Calculated properties

formula; space group; case; functional; remark; result
Cu2Cr3AsS8; R-3m; neutral S vacancy (next to 3 Cr and 1 Cu), 28-atom cell, from the pure elements; DFT (PBEsol); -; formation enthalpy 2.5 eV
Al3BNP3 (010); Cm, No. 8; 8.7 Å film; DFT (r2SCAN); -; ionization energy 5.4 eV
La2NiSn4 (010); Amm2, No. 38; 9.0 Å film; DFT (PBEsol); -; "nearest-neighbor distance averaged over all atoms 2.774 Å; geometric slab thickness excluding atomic radii 7.328 Å; minimum interatomic distance 2.422 Å"
RbLiTe; P4/nmm, No. 129; V_{Te}[0] center, 48-atom cell; HISS; -; "computed largest eigenvalue gap in the neighborhood of the Fermi level 2.203 eV; computed energy separation between the highest filled and lowest empty states 1.321 eV"
La2RhNiB2N2; P-4m2, No. 115; V_{Ni}[0] center, 32-atom cell; DFT (PBEsol); -; mean density of states in a window of roughly ±0.4 eV centred on E_F 0.333 states/eV per atom
jimboite (Mn3B2O6); -; N_{O} center (site 2 of 2), 1 in 24; hybrid DFT (HSE06); not the ground state; energy of substitution 4.0 eV
Sc4CuC2Sb; P-6m2, No. 187; In_{Sb} center, 1 in 4; DFT (r2SCAN); -; "a 3.391 Å; c-axis length 13.64 Å; mean distance between the dopant and its 12 nearest neighbours 3.252 Å; relative change in volume per atom 0.555 %"
Al3P2Sb (100); Imm2, No. 44; 12.1 Å film; r2SCAN+D4; -; CBM depth below vacuum 4.3 eV
CaGaAlS4; Cmcm, No. 63; -; hybrid DFT (HSE06); -; "computed largest eigenvalue gap in the neighborhood of the Fermi level 2.738 eV; computed energy separation between the highest filled and lowest empty states 2.738 eV"
Mg2ZrTi; P4mm, No. 99; -; DFT (r2SCAN); -; enthalpy of formation 0.0 eV/atom
Mg4ZnSe5 (100); I-4m2, No. 119; 8.3 Å film; mBEEF; -; computed minimum direct band gap 3.220 eV
RuIn3; P42/mnm; -; HSE12s; -; computed minimum direct band gap 1.034 eV